According to r2SCAN+rVV10, amorphous In₀.₃₄Sn₀.₂₉Zn₀.₂₉Zr₀.₀₈O₁.₅₄ (remark: a learned potential made the glass) has a density of 6.49 g/cm3.